crystal  space group  system  functional  remark  result
α-silicon nitride  -  Ta at an interstitial site  DD-RSH-CAM  further charges may be stable  transition level above valence band (+4/+3) 0.31 eV; transition level below conduction band (+4/+3) 6.99 eV; transition level above valence band (+3/+2) 2.71 eV; transition level below conduction band (+3/+2) 4.58 eV; transition level above valence band (+2/+1) 3.44 eV; transition level below conduction band (+2/+1) 3.86 eV
cobalt chromate (CoCrO4)  Cmcm, #63  (1 1 0) surface, O-terminated, with Cr and 2 O beneath  r²SCAN+U  -  outer atoms move out from slab middle (O) -0.13 Å